{"compound": "Ca2Cu3Ge2 (calcium copper germanide)", "space_group": "C2/m", "method": "r2SCAN", "electrons per atom (filled shells, Cu 3d)": 9.8, "band centre from the Fermi level (filled shells, Cu 3d) [eV]": -3.22, "electrons per atom (filled shells, Ge 4s)": 1.7, "band centre from the Fermi level (filled shells, Ge 4s) [eV]": -8.57, "electrons per atom (filled shells, Ge 4p)": 3.7, "band centre from the Fermi level (filled shells, Ge 4p) [eV]": -2.77}
{"compound": "Fr2 Ge1 O1 S2", "space_group": "C2/m", "method": "r2SCAN+rVV10", "mean Bader basin volume (Fr) [Å³]": 43.4, "mean Bader basin volume (Ge) [Å³]": 11.4, "mean Bader basin volume (O) [Å³]": 19.0, "mean Bader basin volume (S) [Å³]": 37.0}
{"compound": "intermetallic TiPt3Ga", "space_group": "C2/c", "method": "r2SCAN", "interband ε2 (0.5 eV)": 56, "interband ε2 (0.75 eV)": 37, "interband ε2 (1 eV)": 35, "interband ε2 (1.25 eV)": 30, "interband ε2 (1.5 eV)": 26, "interband ε2 (2 eV)": 27}
{"compound": "Cu2MnSnSe2S2", "space_group": "C2", "method": "r2SCAN", "gap slope with pressure [meV/GPa]": 30.1, "theoretical gap slope with log volume [eV]": -1.99, "theoretical least direct gap slope with log volume [eV]": -1.99, "log moment slope with log volume": 0.10, "hydrostatic bulk modulus [GPa]": 66.1}
{"compound": "Br1 Cl1 Cu1", "space_group": "Cm", "method": "r2SCAN+rVV10 shifted to the HSE06 gap", "theoretical onset above band gap [eV]": 0.01, "onset of direct absorption at 10 per μm [eV]": 2.56, "direct absorption at 589 nm [per μm]": 0.00, "efficiency of an ideal solar cell 0.5 μm thick by direct absorption [%]": 14.4}
{"compound": "intermetallic Y4PdIn12", "space_group": "Im-3m", "method": "r2SCAN", "electrons per atom (filled shells, In 5p)": 2.0, "band centre from the Fermi level (filled shells, In 5p) [eV]": -3.27}
{"compound": "LaRuSn2", "space_group": "P21/m", "method": "r2SCAN", "plasma frequency [eV]": 3.04, "rms Fermi velocity [×10⁵ m/s]": 5.19, "resistivity times mean free path [×10⁻¹⁶ Ω m²]": 28.4, "lowest plasma frequency [eV]": 2.35, "highest plasma frequency [eV]": 3.41, "resistivity times mean free path along best axis [×10⁻¹⁶ Ω m²]": 22.8}
{"compound": "LaTaSe3 (lanthanum tantalum selenide)", "space_group": "C2/m", "method": "r2SCAN", "states at the Fermi level [per eV per atom]": 0.34}
{"compound": "Os2Si3 (osmium silicide)", "space_group": "Pbcn", "method": "r2SCAN", "nearest neighbours (Os–Si) [Å]": 2.34}
{"compound": "intermetallic EuGa2", "space_group": "Imma", "method": "r2SCAN", "elastic constant (C44) [GPa]": 45.6, "elastic constant (C55) [GPa]": 48.4, "elastic constant (C66) [GPa]": 49.4}
{"compound": "intermetallic Ti5CrRu4", "space_group": "P4/mmm", "method": "r2SCAN", "net moment [μB/atom]": 0.1}
{"compound": "intermetallic Y2Ni2Al", "space_group": "C2/c", "method": "r2SCAN", "bulk modulus [GPa]": 94}